DFT results

Q: What does DFT-PBE give for Y2Al3BN6 [Cm] (external pressure of 3 GPa)?
A: The theoretical VBM–CBM gap is 2.24 eV.